When Ta5Ti3 (P-4m2, no. 115) is calculated with r²SCAN, the net magnetization is 0.00 μB/atom.
When In3Tl2Rh5Nb5Li5 (R3m, no. 160) is calculated with r2SCAN+rVV10, the net magnetization is 0.00 μB/atom.
We ran r2SCANh on NbSb3O7 (P-1) and found that its V/N is 15.0 Å^3/atom.
When holmium monotelluride (P6_3/mmc, no. 194) is calculated with r²SCAN, the formation energy per atom is -1.50 eV atom⁻¹.
We ran r²SCAN on Ag2CaSi2 (Pmma, no. 51) and found that its shear modulus is 34 GPa and its elastic modulus (E) is 89 GPa.
When GaCuSi2As4 (I-42m, no. 121) (temperature: 600, bands: hse06, carriers: holes, doping: 19) is calculated with perturbation theory (r2SCAN), the electronic relative permittivity εel provided to AMSET is 14.6.
We ran HSE on Pr3Yb3(BO3)5 (P63mc) and found that its V/N is 11.9 Å^3/atom.
When Zn4TeSe3 (P-43m) is calculated with Boltzmann equation in r2SCAN+rVV10, the ratio of coherence conductivity κc to total lattice thermal conductivity κL at room temperature (BTE with the r2SCAN functional) is 2.00 %, the κph anisotropy ratio (max/min, 300 K, r2SCAN-BTE) is 1.00, the κ_lat along the lowest-conductivity axis (T = 300 K, BTE, r²SCAN) is 13.91 W/m-K, the r2SCAN Boltzmann-equation mean phonon linewidth relative to frequency at room temperature is 1.10 % and the average lattice thermal conductivity at room temperature (r2SCAN+rVV10) is 13.9 W/m-K.
We ran r²SCAN on In4LaRbI8 (P1, no. 1) and found that its high-frequency dielectric constant ε∞ (r2SCAN) is 5.67.
When SnPtO3 (R-3, no. 148) is calculated with r2SCAN+rVV10, the mass per unit volume is 7.74 g cm⁻³, the formation energy ΔEcp relative to the most competing phases is 447 meV atom⁻¹ and the E_coh is 4.56 eV atom⁻¹.
When the In6Cu3TlSiTe13 (110) surface (P1, no. 1) is calculated with r²SCAN (remark: may be polar), the surface energy γ is 0.33 J m-2.
When Hf2TiNb3O9N3 (P21) is calculated with HSE, the calculated E_gap with SO coupling is 3.65 eV and the mass per unit volume is 7.42 g cm⁻³.
When BeGeSb2 (I-42d, no. 122) is calculated with strained cells' stresses (r2SCAN+rVV10), the input longitudinal modulus for the AMSET calculation is 121 GPa.
We ran HSEsol on Nd3AlS6 (Cmc21) and found that its formation energy per atom is -2.08 eV atom⁻¹.
When AlNaSb4 (Pnma, no. 62) (temperature: 300) is calculated with derived from AMSET without the carriers' screening of phonons (r2SCAN's bands fitted to HSE06's, with spin-orbit coupling), and from the phonons' Boltzmann equation (r2SCAN+rVV10), the peak n-type ZT at 600 K with the lattice thermal conductivity scaled from 300 K is 1.28.
We ran r2SCAN with the gap of HSE06, with independent particles on indium(I) bromide (Cmcm, no. 63) and found that its optical constant k of the film at 193 nm is 1.63 and its refractive index n of the film at 193 nm is 1.24.